When ordered Sn1.25Ge0.75Te (space group #8) is calculated with SCAN+rVV10, the average volume per atom is 32.3 Å3/atom.

We ran vdW-DF on the (110) surface of ScPt2Zn (space group P4/mmm) (9.3 Å film) and found that its surface energy σ is 1.21 J/m2.

We ran HSEsol on a neutral sodium-site vacancy (site 1 of 2) in Na2CdMnCl6 (space group #146) (30-atom cell) and found that its calculated largest gap near EF is 3.385 eV, its calculated occupied-unoccupied gap is 0.000 eV, its total spin moment ms of the cell is 14 μ_B and its largest atomic spin magnetic moment is 4.559 μ_B.

When Si substituting for Al in In2AlAs3 (space group P21) (1 in 4) is calculated with r2SCAN meta-GGA, the cell parameter a is 4.255 Å, the unit-cell parameter b is 6.863 Å, the c is 11.08 Å, the average distance from the dopant site to its 4 nearest neighbors is 2.430 Å and the relative change in volume per atom is 0.163 %.